* a 6-layer stack of BN in Ab Ca Ab Bc Ca Ab stacking, sites lettered from the bottom, anions in capitals: HSE06 on r2SCAN+rVV10 geometries (remark: not checked against measurements) layer-resolved CBM weight (layer 5, numbered bottom to top) 38 %, layer-resolved CBM weight (layer 6, numbered bottom to top) 27 %